Calculated properties

At the DFT-r2SCAN level, Pt$_5$Pd$_2$Ni$_2$ in I4/mmm shows a magnetic moment of 0.51 μB per atom.

According to r²SCAN+U, KBa5BiZn3Ge5O21 in P21 has a formation energy of -2.26 eV per atom.

At the r²SCAN+U level, TiNi$_2$Si$_2$O$_8$ in Pc shows a formation energy of -2.52 eV per atom.

According to DFT-r2SCAN, Ir$_3$Ni$_7$ in C2/m has a largest atomic moment of 0.92 μB, a magnetisation of 0.79 T, a size of the spin polarisation at Fermi level of 56 % and a lead of parallel spins over the best other order of 20 meV per magnetic atom.

According to DFT-r2SCAN, CaFe2O4-type Gd$_2$BaO$_4$ has an elongation of the equilibrium shape of 1.1, a flatness of the equilibrium shape of 1.09, a share of the equilibrium shape on its main form of face of 23 %, a mean surface energy of the equilibrium shape of 1.01 J/m², a formation energy of a 5 nm particle of -3.348 eV per atom and a sphericity of the equilibrium shape of 0.93.

At the r²SCAN+rVV10 level, dialuminum tritelluride in Cc shows a bulk modulus of 31 GPa.

At the DFT-r2SCAN level, LiP$_3$H$_2$ in Cc shows a magnetic moment of 0.00 μB per atom.

According to DFT-r2SCAN, OsRe$_3$V$_3$Ge in R$\bar{3}$m has a volume of 13.8 Å³ per atom.

According to r²SCAN+rVV10, lanthanum orthoniobate in Pnma has a formation energy of -3.44 eV per atom.

At the derived from HSE06, and from the study of doping limits (r²SCAN+rVV10, against HSE06's band edges) level, Er$_2$TeSe$_2$ in Immm shows a span between the two doping limits of 2.20 eV.

At the DFT-r2SCAN level, CoMn in P4/mmm shows a bulk modulus of 136 GPa.

At the DFT (LDA) level, Rh$_6$SrAs$_4$ in P$\bar{6}$m2 shows a magnetic moment of 0.00 μB per atom.

According to DFT-r2SCAN, VIr$_2$O$_6$ in P4$_2$/mnm has a formation energy of -1.50 eV per atom.

At the DFT-PBEsol level, MgF2 in P2/m shows a formation energy of -3.45 eV per atom. Measurements on MgF2 (P42/mnm) find a formation enthalpy of -1124.2 kJ/mol (298 K).

At the r²SCAN+D4 level, Hf$_2$CuGe$_2$Se$_6$ in Pmn2$_1$ shows a volume of 23.8 Å³ per atom.

According to DFT-r2SCAN, ZnMg$_4$CaN$_4$ in P$\bar{3}$1m has a shear modulus of 54 GPa and a Young's modulus of 139 GPa.

According to DFT-r2SCAN, the (110) surface of InGa7Sb8 in F-43m (remark: on the InGa3Sb4 side of (110), C next to Ga, H to Ga and Sb) has a barrier to splitting adsorbed CH4 in r2SCAN of 1.90 eV, a barrier to splitting gaseous CH4 in r2SCAN of 1.82 eV, an energy of CH4's fragments side by side in r2SCAN of 0.80 eV and a transition-state energy for splitting CH4 in r2SCAN of 1.82 eV.

According to DFT-r2SCAN, η-Sn$_4$Au in Ccce has a bulk modulus of 61 GPa.

At the G0W0@r²SCAN level, Ba$_2$Na$_2$O$_3$ in R$\bar{3}$m shows a theoretical band gap by G0W0 of 4.75 eV.

At the r²SCAN+rVV10 level, SnMg$_{22}$Te$_{24}$ in Amm2 shows a density of 3.90 g/cm³, an energy above competing phases of 22 meV/atom and a cohesive energy of 3.16 eV/atom.

At the r²SCANh level, CuTiS2 in R3m shows a theoretical least direct gap of 1.00 eV, a density of 4.27 g/cm³ and an energy above competing phases of 48 meV/atom.

According to r²SCAN+U, CsLiNi6Sb2O12 in C2/m has a mean surface energy of the equilibrium shape of 0.60 J/m², a share of the equilibrium shape on its main form of face of 58 %, a flatness of the equilibrium shape of 3.06, an elongation of the equilibrium shape of 1.06 and a formation energy of a 5 nm particle of -1.421 eV per atom.

At the DFT-HSE06 level, AlKOS in Cmce shows a theoretical least direct gap of 4.49 eV.

According to DFT-r2SCAN, the (100) surface of RuTaO4 in Cmmm has a work function of 5.38 eV.